Computed values

Within MACE-MPA-0+D3(BJ) (machine-learned potential), Ba2Sr2Hf3ZrO12 (P-1) is found to have a bulk modulus K of 158 GPa.